In3AlAs4 (space group P-43m), Sb on In's site, an ordered alloy / r²SCAN+rVV10 / net atomic charge of Sb from Bader analysis, defect charge state +2: 0.61 e / net atomic charge of Sb from Bader analysis, defect charge state +1: 0.61 e / net atomic charge of Sb from Bader analysis, defect charge state 0: 0.60 e